| compound | space group | case | theory | average outward relaxation of the first-neighbor shell around the defect [Å] | maximum host-atom displacement [Å] |
|---|---|---|---|---|---|
| V2AlC MAX phase | P63/mmc | neutral Al vacancy, 32-atom cell | DFT (r2SCAN) | -0.012 | 0.071 |
| Y6AlGaC2 | Fm-3m, no. 225 | neutral Ga-on-Y antisite defect (GaY), supercell size: 30 atoms | DFT (r2SCAN) | -0.168 | 0.168 |
| CoFe | Pm-3m, no. 221 | neutral Co-on-Fe antisite defect (CoFe), supercell size: 32 atoms | DFT-PBEsol | 0.020 | 0.030 |
| willemite-II silicon nitride | - | neutral Si vacancy defect (VSi), supercell size: 28 atoms | DFT-PBEsol | 0.122 | 0.160 |